Calculated properties

NaBiHf2O6 (Imm2) by MACE-MPA-0 (machine-learned potential) => lowest zone-centre optic mode frequency (negative when imaginary) -30.66 cm⁻¹
CdZn4Te4S (I-4) by DFT (LDA) => mean atomic volume 26.4 Å3/atom
Ca2CuO3 (Immm) by DFT (r2SCAN) => lowest zone-centre optic mode frequency (negative when imaginary) 165.6 cm⁻¹
Ga2AsBi (I-42d) by DFT-PBEsol => mean atomic volume 26.8 Å3/atom
Sr4PbS5 (I4/mmm) by DFT (r2SCAN) (remark: without LO-TO splitting) => highest phonon wavenumber at q = 0 (without LO–TO splitting) 257 cm⁻¹
LaPdAu2 (R3m) by DFT (r2SCAN) => lowest zone-centre optic mode frequency (negative when imaginary) 34.14 cm⁻¹
MgY3N (Pm-3m) by hybrid DFT (HSE06) => isotropic shear modulus μ (Hill approximation) 48.52 GPa, Hill Young's modulus EH 120.2 GPa, elastic stiffness c11 120.9 GPa, elastic stiffness c12 54.24 GPa, elastic stiffness c44 62.40 GPa, Voigt-Reuss-Hill Poisson ratio ν_VRH 0.238
Ba3CaSe4 (Pm-3m) by GLLB-SC => average electron effective mass 0.43 m0
CsGeSbCl6 (P312) by DFT-PBEsol => average electron effective mass 0.81 m0
CGe7 (Pmm2) by DFT (r2SCAN) => N(E) within ~0.2 eV of EF 0.048 states/eV per atom
BeGeN2 (I-42d) by optPBE-vdW => average electron effective mass 0.33 m0
InSbTe3 (Cmc21) by r2SCAN+D3(BJ) => formation enthalpy -0.26 eV/atom